DFT results

Task: estimate the r2SCAN+rVV10 result for a Rh cluster of 6 atoms on the Si(111) surface, each top Si site bearing a single CH₃ (minimum-energy configuration found, non-reacted with the surface) (remark: this method missed its lab check; may include a change of the surface itself; an atom lies within the surface; the lowest form lies wholly beneath the top layer; the flat form isn't level).
Answer: −E_form per atom of the adsorbed cluster, relative to isolated adatoms (positive = stable) 0.94 eV and detachment energy of one atom to an isolated adatom 1.10 eV